According to PBEsol, ordered Hf0.25Zr0.75N (C2/m) has a cell length a of 14.00 angstrom, a b of 3.204 angstrom, a c-axis length of 10.65 angstrom, a crystal density of 9.018 g/cm^3, an average nearest-neighbor distance ⟨dNN⟩ of 2.252 angstrom and a conventional unit-cell parameter β of 128.4 deg.
At the PBE level, SrPbHf2O6 (I4mm) shows a theoretical VBM–CBM gap of 3.38 eV.